Computed values

## one copper atom on an unsupported, defect-free monolayer of 1T-PtSe2
RPBE on r2SCAN+rVV10 geometries results
remark: not checked against measurements
through-sheet diffusion barrier from where the atom lands: 1.38 eV
out-of-plane migration barrier through the layer, starting at the deepest site: 1.41 eV

## free-standing defect-free H-phase MoS2 monolayer with one Pt adatom, at 4% biaxial tensile strain
RPBE on r2SCAN+rVV10 geometries results
remark: not checked against measurements; assumes that the spin changes freely
through-sheet diffusion barrier from where the atom lands: 2.41 eV

## Rh single atom on suspended monolayer h-BN with a single V_B defect
HSE06+rVV10 on r2SCAN+rVV10 geometries results
remark: not checked against measurements; leaving the opening costs more
through-sheet diffusion barrier from where the atom lands: 2.69 eV

## one Ni atom on free-standing pristine monolayer 1H-MoS2, at 2% biaxial tension
r2SCAN+rVV10 results
remark: not checked against measurements
through-sheet diffusion barrier from where the atom lands: 2.73 eV